First-principles data

According to optB88-vdW, Mo substituting for W (site 2 of 4) in W4Ge3Si5 [Cm] (1 in 12) has a near-Fermi-level density of states (DOS, window half-width ≈ 0.4 eV) of 0.180 states/eV per atom.
According to WC, CoAgCu2 [P3m1] has a near-Fermi-level density of states (DOS, window half-width ≈ 0.4 eV) of 0.718 states/eV per atom, a spin polarization near E_F of -56.48 % and a largest local magnetic moment (spin contribution) of 1.716 Bohr magnetons.
At the DFT (PBE) level, neutral Pb_Te in PbCdTe2 [R-3m, No. 166] (28-atom cell) shows a near-Fermi-level density of states (DOS, window half-width ≈ 0.4 eV) of 0.238 states/eV per atom.
At the r2SCAN meta-GGA level, VRuNb2O8 [Immm, No. 71] (remark: doubtful) shows a near-Fermi-level density of states (DOS, window half-width ≈ 0.4 eV) of 0.367 states/eV per atom, a spin polarization near E_F of 72.88 % and a largest local magnetic moment (spin contribution) of 1.443 Bohr magnetons.
At the DFT-LDA level, neutral Ti_Ni in NiTi2 [Fm-3m, No. 225] (24-atom cell) shows a near-Fermi-level density of states (DOS, window half-width ≈ 0.4 eV) of 1.557 states/eV per atom.
According to DFT (PBE), O_N (next to 6 Ti) in Zr2Ti3N5 [R-3m, No. 166] (6.67% O) has a near-Fermi-level density of states (DOS, window half-width ≈ 0.4 eV) of 0.402 states/eV per atom.
According to r2SCAN meta-GGA, Sr2CuAsO6 [Fm-3m] has a near-Fermi-level density of states (DOS, window half-width ≈ 0.4 eV) of 0.465 states/eV per atom.
At the DFT (PBE) level, Cr_Mn (next to 4 Fe and 4 Mn) in Mn3Fe3Si2 [R3m, No. 160] (16.7% Cr) (remark: doubtful) shows a near-Fermi-level density of states (DOS, window half-width ≈ 0.4 eV) of 0.836 states/eV per atom, a spin polarization near E_F of 22.03 %, a cell spin magnetic moment of 7.828 Bohr magnetons and a largest local magnetic moment (spin contribution) of 2.396 Bohr magnetons.
At the DFT (PBE) level, a neutral Pd-on-In antisite in Pd2InSb [P4/mmm] (32-atom cell) shows a near-Fermi-level density of states (DOS, window half-width ≈ 0.4 eV) of 0.411 states/eV per atom.
At the r2SCAN+rVV10 level, neutral V_S (site 1 of 3) in HfZrS3Te [P3m1, No. 156] (24-atom cell) shows a near-Fermi-level density of states (DOS, window half-width ≈ 0.4 eV) of 0.360 states/eV per atom.
At the r2SCAN+SOC level, neutral V_Pt (site 2 of 3) in Pt3Zn3Al2 [Pm, No. 6] (32-atom cell) shows a near-Fermi-level density of states (DOS, window half-width ≈ 0.4 eV) of 0.271 states/eV per atom.
According to r2SCAN meta-GGA, As_Ge (next to 2 Ge and 8 Mo) in Mo5Ge3 [I4/mcm, No. 140] (16.7% As) has a near-Fermi-level density of states (DOS, window half-width ≈ 0.4 eV) of 0.666 states/eV per atom.
At the DFT (PBE) level, neutral V_W in WZrSeTe3 [P3m1, No. 156] (24-atom cell) shows a near-Fermi-level density of states (DOS, window half-width ≈ 0.4 eV) of 0.642 states/eV per atom.
At the PW91 level, Cl_S (site 2 of 3) in TaPtS3Se [P3m1, No. 156] (1 in 12) shows a near-Fermi-level density of states (DOS, window half-width ≈ 0.4 eV) of 0.413 states/eV per atom.
At the DFT-LDA level, N substituting for O (site 2 of 4) in CdSn5O6 [Pmm2] (8.33% N) shows a near-Fermi-level density of states (DOS, window half-width ≈ 0.4 eV) of 0.122 states/eV per atom.
According to DFT (PBEsol), AgSnSe2 [R-3m] has a near-Fermi-level density of states (DOS, window half-width ≈ 0.4 eV) of 0.281 states/eV per atom.
According to r2SCAN meta-GGA, Pt_Cu (site 2 of 2) in Ni3Cu3Sn2 [Pmm2, No. 25] (1 in 12) has a near-Fermi-level density of states (DOS, window half-width ≈ 0.4 eV) of 0.504 states/eV per atom.
At the r2SCAN+SOC level, a neutral W vacancy (site 1 of 2) in VW2N3 [Amm2] (30-atom cell) shows a near-Fermi-level density of states (DOS, window half-width ≈ 0.4 eV) of 0.306 states/eV per atom.
At the DFT (PBEsol) level, Au_Ir (site 2 of 2) in VIr3 [I4/mmm, No. 139] (1 in 24) shows a near-Fermi-level density of states (DOS, window half-width ≈ 0.4 eV) of 0.784 states/eV per atom.
According to DFT (PBEsol), MnP-type palladium monosilicide has a near-Fermi-level density of states (DOS, window half-width ≈ 0.4 eV) of 0.285 states/eV per atom.
According to r2SCAN meta-GGA, Cu_Ni in CoPtNi [P3m1, No. 156] (25% Cu) has a near-Fermi-level density of states (DOS, window half-width ≈ 0.4 eV) of 0.889 states/eV per atom, a spin polarization near E_F of -68.60 %, a cell spin magnetic moment of 10.82 Bohr magnetons and a largest local magnetic moment (spin contribution) of 2.127 Bohr magnetons.
According to DFT (PBEsol), diiron arsenide [P4/nmm, No. 129] has a near-Fermi-level density of states (DOS, window half-width ≈ 0.4 eV) of 0.998 states/eV per atom, a spin polarization near E_F of -54.14 % and a largest local magnetic moment (spin contribution) of 2.174 Bohr magnetons. When Fe2As (P4/nmm) is measured, the ordered moment is 2.05 μB (for Fe, 290 K, Fe II site).
At the DFT-LDA level, Sn_Pt in 1T-platinum diselenide [P-3m1, No. 164] (under +2.4% of biaxial strain in the (0001) plane, 1 in 9) shows a near-Fermi-level density of states (DOS, window half-width ≈ 0.4 eV) of 0.304 states/eV per atom.
According to WC, TaNb3C4 [Pm-3m, No. 221] has a near-Fermi-level density of states (DOS, window half-width ≈ 0.4 eV) of 0.362 states/eV per atom.